Computed values

## GeSe₂ in the amorphous state, one N2 molecule, guest stationary in the most stable position of one cell, its centre 3.5 Å from the nearest atom of the empty glass, nearest guest–host pair N–Se at 3.53 Å
r2SCAN+rVV10 results
remark: a learned potential made the glass
total Bader charge of the molecule: -0.04 e
bond length r of the molecule: 1.113 Å
largest atomic displacement u_max (glass atoms only): 0.13 Å
host strain energy: 0.01 eV